CsDyGeI6 (P312, #149)
functional: r2SCAN+rVV10
Ge quadrupolar coupling constant C_Q (absolute value): 3.05 MHz
highest-frequency Ge NQR line: 0.509 MHz
electric field gradient V_zz at I: -20.5 ×10²¹ V/m²
asymmetry parameter η of the I EFG tensor: 0.79
I quadrupolar coupling constant C_Q (absolute value): 341 MHz
highest-frequency I NQR line: 93.2 MHz

ZrMnAl5 (P4/mmm)
functional: r²SCAN
Mn quadrupolar coupling constant C_Q (absolute value): 16.7 MHz
highest-frequency Mn NQR line: 5.01 MHz

NiPtHfO6 (P42nm)
functional: r2SCAN+U
compression modulus: 170 GPa

Fr2NiSe2 (Immm, #71)
functional: r2SCAN+rVV10 shifted to the HSE06 gap
calculated absorption threshold measured from the band-gap energy: 0.54 eV
energy at which direct absorption first reaches 10 per micrometre: 3.28 eV
direct absorption coefficient at 589 nm: 0.00 per μm
ideal PCE at 0.5 μm absorber thickness (direct transitions only): 8.6 %

Zr2InB2 (Cmmm, #65)
functional: r²SCAN
average volume of zirconium atoms by Bader partitioning: 14.5 Å^3
average volume of indium atoms by Bader partitioning: 26.3 Å^3
average volume of boron atoms by Bader partitioning: 10.8 Å^3

Sc6SiBi2 (P-62m, #189)
functional: r²SCAN
imaginary part of the interband dielectric function at 3 eV: 12
imaginary part of the interband dielectric function at 5 eV: 12

CaMg2Rh2 (P4/mbm, #127)
functional: r²SCAN
partial DOS of Ca 3d states at E_F per eV and Ca atom: 0.19
partial DOS of Rh 4d states at E_F per eV and Rh atom: 0.31

C18H10Cl2O2 (P-1, #2)
functional: r2SCAN+rVV10 shifted to the HSE06 gap
refractive index n at 26° from [100] (λ = 589 nm): 1.81
refractive index at 589 nm at 35° to the c axis: 1.90
index of refraction at 589 nm along a principal axis tilted 38° from b: 2.21